| crystal | system | functional | remark | result |
|---|---|---|---|---|
| low-density amorphous InGaZnO4 (4.75 g/cm³) | H that isn't a hydroxyl's at an O vacancy holding two H (charge +1; with a neutral H atom or a hole on O) | HSE06 on r2SCAN geometries | not checked against measurements; a learned potential made the glass; such forms are almost never the stable ones; some sites aren't minima in HSE06; some sites ionize in HSE06 | mean ¹H A_iso over 4 sites 590 MHz; A_iso(¹H) (min. of 4 sites) 21 MHz; ¹H isotropic hyperfine parameter (upper end of the range over 4 sites) 1104 MHz; ¹H isotropic hyperfine coupling (A_iso) scatter (1σ, N = 4 sites) 583 MHz |
| (101) surface of α-cristobalite SiO2 with a single-silanol density of 4.9 nm⁻² | N atom (in C9H24N3Zr; bonded to 2 C and Zr; one of 3 alike) of the adsorbed product of the step O-H* + Zr(NEtMe)4 → O-Zr(NEtMe)3* + HNEtMe, surface coverage 0.61 nm⁻² | HSE06 ΔSCF on r2SCAN+rVV10 geometries | its lab check passed, but had no case like this; the product may have lower forms | N 1s core ionization energy (relative to the vacuum level of the surface with no adsorbate, calibrated using one experimental peak) 402.97 eV |